{"formula": "trigonal MnZnOS", "sg": "P3m1", "case": "ε_[0001] = -1.5%, uniaxial", "xc": "PBE", "largest spin moment on one atom [μB]": 4.422, "energy relative to the unstrained cell [meV/atom]": 1.268, "uniaxial stress, positive in tension [GPa]": -1.530}